Simulation summary

crystal & space group & functional & E$_{form}$ [eV per atom] \\
\hline
CrS$_{2}$O$_{8}$ & P1 & r²SCAN+U & -1.53 \\